Calculated properties

- Li4Mn3FeAs4O16 (space group Pm): PBE+U (remark: not the ground state; doubtful: it includes the strain energy of another functional's geometry) formation energy referenced to the Pnma phases of LiMnAsO₄ and LiFeAsO₄ 0.532 meV atom⁻¹
- monoclinic As₄Fe₃Li₄MnO₁₆ (space group No. 6): HSE06 hybrid DFT (remark: not the ground state; doubtful: it includes the strain energy of another functional's geometry) formation energy referenced to the Pnma phases of LiMnAsO₄ and LiFeAsO₄ 0.451 meV atom⁻¹